Calculated properties

crystal	system	method	remark	result
Ge(100)-(2×1):H with one H per dimer atom	reaction Ge-H* + MoO2Cl2 → Ge-Cl* + MoHO2Cl, 1.28 nm² supercell	optB88-vdW//r²SCAN+rVV10	r2SCAN+rVV10 missed its lab check on barriers	activation barrier (from the adsorbed state) 0.78 eV; transition-state energy (relative to the separated reactants) 0.24 eV
clean (100)-oriented TiN surface	reaction C2H5S2* → C2H4 + HS* + S* at a full inhibitor layer of 1,2-ethanedithiol (bound by ethanedithiol → C2H5S2* + ½ H2; 3.4 per nm²), 1.78 nm² supercell	optB88-vdW//r²SCAN+rVV10	r2SCAN+rVV10 missed its lab check on layers' densities and losses; a structure isn't fully relaxed; the reference surface relaxed to a lower form	activation barrier 1.55 eV
(0001) face of 4H-SiC with a single OH on every outermost silicon	reaction O-H* + Ru(PhEt)(Et-chd) → O-Ru(Et-chd)(PhEt·H)* (Ru(PhEt)(Et-chd) = (1-ethyl-1,4-cyclohexadiene)(ethylbenzene)ruthenium), 0.98 nm² supercell	r²SCAN+rVV10	this method missed its lab check on barriers; a lower path may exist; crowded by its periodic images; on the hexagonally stacked one of this polytype's two terraces	activation barrier (from the adsorbed state) 2.24 eV; transition-state energy (relative to the separated reactants) 1.34 eV
O-Co(C$_{5}$H$_{5}$)*-modified a-SiO$_{2}$ (4.1 OH per square nanometre), the chemisorbed product of O-H* + CoCp2 → O-Co(C$_{5}$H$_{5}$)* + CpH	reaction Co(C5H5)* + H2 → CoH(C5H5)* + H* (with that H on an atom that held the fragment), 1.45 nm² supercell	HSE06-D3(BJ)//r²SCAN+rVV10	not checked against measurements; a spin crossing wasn't calculated; an unconfirmed saddle; one patch of a glass that a learned potential made; the precursor's own reaction is doubtful; the slab has a lower form	activation barrier (from the adsorbed state) 0.95 eV; transition-state energy (relative to the separated reactants) 0.95 eV
amorphous HfO$_{2}$ with 6.7×10¹⁴ OH/cm²	reaction Ge2H6 → Ge2H5* + H* (with the H going to the surface's O), 1.19 nm² supercell	optB88-vdW//r²SCAN+rVV10	r2SCAN+rVV10 missed its lab check on barriers; one patch of a glass that a learned potential made; other bonds change too	activation barrier (from the adsorbed state) 0.72 eV; transition-state energy (relative to the separated reactants) 0.03 eV
(110) face of tungsten with a half monolayer of atomic oxygen adsorbed in threefold hollow positions (2×1 periodicity)	reaction RuO4 → RuO3* + O*, 1.13 nm² supercell	RPBE//r²SCAN+rVV10	r2SCAN+rVV10 missed its lab check on barriers; a bond of the adsorbed molecule is much longer than in the gas; a higher saddle may lie on the way; a lower path may exist; includes a rearrangement of the surface; other bonds change too	activation barrier (from the adsorbed state) 0.22 eV
H-passivated Si(110) with a single H bonded to every outermost Si atom	reaction Si-H* + Hf(NEtMe)4 → Si-NEtMe* + HfH(NEtMe)3 (Hf(NEtMe)4 = tetrakis(ethylmethylamido)hafnium), 1.25 nm² supercell	r²SCAN+rVV10	this method missed its lab check on barriers; crowded by its periodic images; from a constrained structure, not a true saddle	activation barrier (from the adsorbed state) 1.42 eV
clean Ru(10-10)	reaction C5H14NSi* → CH2* + C4H12NSi* at a full inhibitor layer of (dimethylamino)trimethylsilane (bound by SiMe3(NMe2) → SiC5H14N* + ½ H2; 2.2 per nm²), 0.92 nm² supercell	RPBE//r²SCAN+rVV10	r2SCAN+rVV10 missed its lab check on layers' densities and losses; its electronic state is in doubt; r2SCAN+rVV10's magnetism here may be an artefact	activation barrier 0.21 eV
bare Mo(110)	reaction CH3O3S* + H2 → MeSO3H + H* at a full inhibitor layer of methanesulfonic acid (bound by MeSO3H → CH3SO3* + ½ H2; 5.9 per nm²), 1.54 nm² cell	optB88-vdW//r²SCAN+rVV10	r2SCAN+rVV10 missed its lab check on layers' densities and losses; a higher saddle may lie on the way; an unconfirmed saddle	activation barrier (from the adsorbed state) 1.13 eV; transition-state energy (relative to the separated reactants) 0.93 eV; largest barrier from a minimum on the path itself 1.33 eV
amorphous InGaZnO$_{4}$ with 6.9×10¹⁴ OH/cm²	reaction O-H* + Ru(EtCp)2 → O-Ru(EtCp)* + EtCpH (Ru(EtCp)2 = bis(ethylcyclopentadienyl)ruthenium) at a full inhibitor layer of aniline (bound by aniline + OH* → C6H6N* + H2O; 4.3 per nm²), less one molecule per cell,, 1.16 nm² supercell	optB88-vdW//r²SCAN+rVV10	not checked against measurements; a spectator ligand has slipped on or left its metal; crowded by its periodic images; from a constrained structure, not a true saddle; one patch of a glass that a learned potential made; the slab has a lower form	activation barrier (from the adsorbed state) 3.29 eV
hydroxylated monoclinic ZrO2(-111), with 4.5 bridging OH per nm², carrying the product of O-H* + Ru(cymene)(chd) → O-Ru(cymene)(chd·H)*	reaction Ru(cymene)(chd·H)* + H2 → RuH(cymene)* + chd·H2, 1.33 nm² supercell	optB88-vdW//r²SCAN+rVV10	not checked against measurements; a lower path may exist	activation barrier (from the adsorbed state) 0.75 eV; transition-state energy (relative to the separated reactants) 0.64 eV
amorphous Al2O3 with 7.2 F per nm²	reaction Hf(NEtMe)4 → Hf(NEtMe)3* + NEtMe* (Hf(NEtMe)4 = tetrakis(ethylmethylamido)hafnium), 2.22 nm² cell	r²SCAN+rVV10	this method missed its lab check on barriers; includes a rearrangement of the surface; one patch of a glass that a learned potential made; the slab has a lower form	activation barrier (from the adsorbed state) 0.90 eV
amorphous TiO2 with 4.1 OH per nm², carrying the product of O-H* + Ru(C6H6)(chd) → O-Ru(C6H6)(chd·H)*	reaction Ru(C6H6)(chd·H)* + H2 → RuH(C6H6)(chd·H)* + H* (with that H on an atom that held the fragment), 1.46 nm² cell	optB88-vdW//r²SCAN+rVV10	not checked against measurements; a lower path may exist; one patch of a glass that a learned potential made	activation barrier (from the adsorbed state) 1.19 eV; transition-state energy (relative to the separated reactants) 1.06 eV
clean WC(0001) (W-terminated)	reaction MoO2Cl2 → MoOCl* + O* + Cl* (in which further bonds part too), 0.88 nm² supercell	r²SCAN+rVV10	this method missed its lab check on barriers; a bond of the adsorbed molecule is much longer than in the gas; a lower path may exist; a lower, reacted state exists; a structure isn't fully relaxed; other bonds change too	activation barrier (from the adsorbed state) 1.24 eV
β-Si3N4(0001) with 6.0 Cl and 6.0 NH per nm²	reaction Cl* + Hf(NEtMe)4 → NEtMe* + HfCl(NEtMe)3 (Hf(NEtMe)4 = tetrakis(ethylmethylamido)hafnium), 1.50 nm² cell	r²SCAN+rVV10	this method missed its lab check on barriers	activation barrier (from the adsorbed state) 2.42 eV; transition-state energy (relative to the separated reactants) 1.75 eV
amorphous Ta$_{2}$O$_{5}$ surface with 4.7 OH per nm², after ligand-exchange chemisorption O-H* + Ru(dmpd)2 → O-Ru(dmpd)* + Hdmpd	reaction Ru(dmpd)* + H2 → RuH(dmpd)* + H* (with that H on an atom that held the fragment), 1.27 nm² supercell	rev-vdW-DF2//r²SCAN+rVV10	not checked against measurements; a lower path may exist; an unconfirmed saddle; one patch of a glass that a learned potential made; the adsorbed and transition states count from slightly different forms of the surface; the precursor's own reaction is doubtful; the slab has a lower form	activation barrier (from the adsorbed state) 1.10 eV
Cu2O(100) with 5.6 bridging OH per nm² (a model of copper's native oxide), carrying the product of O-H* + Ru(dmpd)2 → O-Ru(dmpd)* + Hdmpd	reaction Ru(dmpd)* + H2 → RuH* + Hdmpd, 1.43 nm² supercell	optB88-vdW//r²SCAN+rVV10	not checked against measurements; a bond of the adsorbed molecule is much longer than in the gas; a spin crossing wasn't calculated; the precursor's own reaction is doubtful; the reference surface relaxed to a lower form	activation barrier (from the adsorbed state) 0.15 eV
bare Cu(111)	reaction Ir(MeCp)(chd) → Ir(chd)* + MeCp* (Ir(MeCp)(chd) = (1,3-cyclohexadiene)(methylcyclopentadienyl)iridium), 0.88 nm² cell	optB88-vdW//r²SCAN+rVV10	r2SCAN+rVV10 missed its lab check on barriers	activation barrier (from the adsorbed state) 0.86 eV; transition-state energy (relative to the separated reactants) 0.05 eV
amorphous WO3 with 4.1 OH per nm² (a model of tungsten's native oxide), carrying the product of O-H* + Ru(tmm)(CO)3 → O-Ru(CO)3(tmm·H)*	reaction Ru(CO)3(tmm·H)* + H2 → RuH(CO)3* + tmm·H2, 1.46 nm² cell	r²SCAN+rVV10	not checked against measurements; a higher saddle may lie on the way; an approximate top, which may be no true saddle; one patch of a glass that a learned potential made	activation barrier (from the adsorbed state) 1.26 eV; transition-state energy (relative to the separated reactants) 1.19 eV
clean Co(0001)	reaction Ru(EtCp)2 → C14H17Ru* + H* (by C-H scission; Ru(EtCp)2 = bis(ethylcyclopentadienyl)ruthenium) at a full inhibitor layer of bis(dimethylamino)dimethylsilane (bound by SiMe2(NMe2)2 → SiC6H17N2* + ½ H2; 0.7 per nm²), 1.47 nm² supercell	rev-vdW-DF2//r²SCAN+rVV10	not checked against measurements; the inhibitors move aside, over an unknown barrier	activation barrier (from the adsorbed state) 0.30 eV
disordered RuO$_{2}$ layer on Ru(0001), with 3.8 OH per nm² (a model of ruthenium's native oxide)	reaction O-H* + Ru(acac)3 → O-Ru(acac)2* + Hacac (Ru(acac)3 = tris(acetylacetonato)ruthenium), 1.57 nm² supercell	rev-vdW-DF2//r²SCAN+rVV10	r2SCAN+rVV10 missed its lab check on barriers; its electronic state is in doubt; one patch of a glass that a learned potential made	activation barrier (from the adsorbed state) 1.21 eV; transition-state energy (relative to the separated reactants) -0.20 eV
bare C54 TiSi$_{2}$(001) surface	reaction C4H12NSi* → CH3* + C3H9NSi* at a full inhibitor layer of bis(dimethylamino)dimethylsilane (bound by SiMe2(NMe2)2 → SiC4H12N* + C2H6N*; 1.3 per nm²), 1.57 nm² supercell	rev-vdW-DF2//r²SCAN+rVV10	r2SCAN+rVV10 missed its lab check on layers' densities and losses; the slab has a lower form	activation barrier 0.98 eV
pristine cubic TaN(100), distorted	reaction Mo(PhEt)2 → C16H19Mo* + H* (by C-H scission, on the surface's metal atoms; Mo(PhEt)2 = bis(ethylbenzene)molybdenum), 1.54 nm² supercell	RPBE//r²SCAN+rVV10	r2SCAN+rVV10 missed its lab check on barriers; a higher saddle may lie on the way; a structure isn't fully relaxed; its electronic state is in doubt; the adsorbed molecule has a nearly broken bond; the ideal slab's distortion is peculiar to this cell	activation barrier (from the adsorbed state) 0.65 eV
Si$_{0.5}$Ge$_{0.5}$(100)-2×1 surface with one hydrogen atom bonded to each end of every dimer	reaction Si-H* + Hf(NMe2)4 → Si-NMe2* + HfH(NMe2)3 (Hf(NMe2)4 = tetrakis(dimethylamido)hafnium), 1.22 nm² supercell	rev-vdW-DF2//r²SCAN+rVV10	r2SCAN+rVV10 missed its lab check on barriers; an approximate top, which may be no true saddle; one random arrangement of the alloy	activation barrier (from the adsorbed state) 0.73 eV; transition-state energy (relative to the separated reactants) 0.10 eV